{"compound": "gaseous WO2(OtBu)2", "system": "name: bis(tert-butoxo)dioxotungsten", "method": "ωB97M-V//ωB97X-D3(BJ)", "proportion of O 2p character in the vertically ionised molecular orbital [%]": 97, "RMS radius of the orbital vacated by vertical ionization [Å]": 1.7}